DFT results

formula & system & functional & remark & result \\
\hline
amorphous indium zinc oxide with an atomic In:Zn ratio of 1:5 & O atom (bonded to 4 Zn at 1.97 to 2.04 Å), no defects, quench #4 & DFT (r2SCAN) & such values missed their lab check; a learned potential made the glass & quadrupole coupling C_Q of ¹⁷O 3.30 MHz; field-gradient asymmetry η 0.40 \\
amorphous gallium zinc oxide with an atomic Ga:Zn ratio of 2:1 & O atom (bonded to 2 Ga and 1 Zn; 3.85 Å from the defect) (the lower in coupling of 2 such) at interstitial H (charge +1; as a hydroxyl; nearest metals Zn at 2.4 Å, Zn at 2.5 Å, Ga at 2.6 Å, Zn at 2.7 Å and Ga at 3.0 Å) & LAK on r2SCAN geometries & such values missed their lab check; a learned potential made the glass; includes a lasting rearrangement of the glass; the sign means little, as η is near 1 & quadrupole coupling C_Q of ¹⁷O -2.71 MHz \\
amorphous indium gallium oxide with an atomic In:Ga ratio of 1:2 & O atom (bonded to 2 In and 1 Ga at 1.85 to 2.16 Å), no defects, quench #6 & HSE06 on r2SCAN geometries & such values missed their lab check; a learned potential made the glass & quadrupole coupling C_Q of ¹⁷O 5.40 MHz \\
amorphous In-Ga oxide (In:Ga = 3:1) & O atom (bonded to 4 In; 3.84 Å from the defect) at interstitial H (charge +1; as a hydroxyl; nearest metals In at 2.6 Å, In at 2.6 Å, In at 2.6 Å, In at 2.8 Å and In at 3.2 Å) & LAK on r2SCAN geometries & such values missed their lab check; a learned potential made the glass; includes a lasting rearrangement of the glass; the sign means little, as η is near 1 & quadrupole coupling C_Q of ¹⁷O 3.18 MHz \\
amorphous In-Ga-Zn oxide (In:Ga:Zn = 3:2:1) & O atom (bonded to 2 In and 1 Zn; 3.15 Å from the defect) at an O vacancy holding two H (charge 0; as two H on metals; the missing O was bonded to 1 In and 2 Ga; nearest metals Ga at 2.1 Å, In at 2.1 Å, Ga at 2.4 Å, Ga at 3.2 Å and In at 3.7 Å) & LAK on r2SCAN geometries & such values missed their lab check; a learned potential made the glass & quadrupole coupling C_Q of ¹⁷O 4.65 MHz \\
amorphous indium zinc oxide with an atomic In:Zn ratio of 2:1 & O atom (bonded to 4 In; 3.92 Å from the defect) at an O vacancy holding one H (charge -1; as H on metal; the missing O was bonded to 2 In and 1 Zn; nearest metals In at 1.4 Å, In at 2.0 Å, Zn at 3.1 Å, Zn at 3.2 Å and In at 3.7 Å) & HSE06 on r2SCAN geometries & such values missed their lab check; a learned potential made the glass; metals trap two of the electrons, and in HSE06 such forms are almost never as stable as charge +1; includes a lasting rearrangement of the glass & quadrupole coupling C_Q of ¹⁷O 1.38 MHz \\
amorphous gallium zinc oxide with an atomic Ga:Zn ratio of 1:1 & O atom (bonded to 2 Ga and 2 Zn; 2.88 Å from the defect) at an O vacancy (charge 0; the missing O was bonded to 2 Ga and 1 Zn; nearest metals Ga at 1.5 Å, Ga at 1.7 Å, Zn at 2.5 Å, Ga at 3.5 Å and Ga at 3.8 Å) & LAK on r2SCAN geometries & such values missed their lab check; a learned potential made the glass & quadrupole coupling C_Q of ¹⁷O 2.44 MHz \\
amorphous oxide with a metal composition of In:Ga:Zn = 1:2:1 & O atom (bonded to 2 Ga; 1.75 Å from the defect) at interstitial H (charge -1; as a hydroxyl; nearest metals Zn at 2.3 Å, Ga at 2.6 Å, In at 2.7 Å, In at 2.7 Å and In at 2.8 Å) & HSE06 on r2SCAN geometries & such values missed their lab check; a learned potential made the glass; metals trap two of the electrons, and in HSE06 such forms are almost never as stable as charge +1; includes a lasting rearrangement of the glass & quadrupole coupling C_Q of ¹⁷O 5.80 MHz \\
amorphous In-Ga oxide (In:Ga = 2:1) & O atom (bonded to 1 In and 2 Ga; 3.15 Å from the defect) at an O vacancy (charge +2; the missing O was bonded to 3 Ga; nearest metals Ga at 2.2 Å, Ga at 2.5 Å, Ga at 2.6 Å, Ga at 2.8 Å and Ga at 3.1 Å) & HSE06 on r2SCAN geometries & such values missed their lab check; a learned potential made the glass; the structure isn't a minimum in HSE06 & quadrupole coupling C_Q of ¹⁷O 4.52 MHz \\
amorphous oxide with a metal composition of In:Ga:Zn = 4:1:1 & O atom (bonded to 3 In and 1 Ga at 1.89 to 2.40 Å), no defects, quench #6 & HSE06 on r2SCAN geometries & such values missed their lab check; a learned potential made the glass & quadrupole coupling C_Q of ¹⁷O -5.67 MHz \\
amorphous oxide with a metal composition of In:Ga:Zn = 2:1:2 & O atom (bonded to 2 In and 2 Zn; to 1 In and 2 Zn without the defect; 2.98 Å from the defect) at an O vacancy (charge +2; the missing O was bonded to 1 In and 3 Zn; nearest metals Zn at 1.9 Å, Zn at 2.4 Å, Zn at 2.4 Å, In at 2.6 Å and Zn at 3.1 Å) & DFT (r2SCAN) & such values missed their lab check; a learned potential made the glass & quadrupole coupling C_Q of ¹⁷O -2.62 MHz; field-gradient asymmetry η 0.64 \\
amorphous oxide with a metal composition of In:Ga:Zn = 1:4:1 & O atom (bonded to 2 In and 1 Ga; 3.91 Å from the defect) at interstitial H (charge -1; as H on metal; nearest metals Zn at 1.8 Å, In at 1.9 Å, Ga at 2.9 Å, Zn at 2.9 Å and In at 3.1 Å) & LAK on r2SCAN geometries & such values missed their lab check; a learned potential made the glass; usually not the lowest form at this charge & quadrupole coupling C_Q of ¹⁷O 4.89 MHz \\